DFT results

When Hf$_5$O$_4$N in R-3m is calculated with r²SCAN, the electronic density of states near the Fermi level (within about 0.2 eV) is 0.337 states/eV per atom.